Computed values

r2SCAN+rVV10 predicts that SrMgSe2 in #166 (at a temperature of 600 K) has a κL of 1.9 W/m·K, a monoisotopic lattice thermal conductivity of 1.9 W/m·K, a lattice thermal conductivity at a crystallite size of 100 nm of 1.6 W/m·K, a phononic thermal diffusivity of 1.1 mm²/s, a constant-volume heat capacity of 1.64 MJ/(m³ K) and a mode-heat-capacity-weighted average anharmonic linewidth as a percentage of frequency of 6.8. r2SCAN+U and HSE06 predicts that CaLaFeTaO6 in #7 has a strongest infrared line wavenumber of 333 cm^-1, an IIR of the strongest band of 1229 km/mol, a combined IR intensity of all vibrational modes of 10201 km/mol and a maximum polar-mode LO frequency ωLO of 765 cm^-1.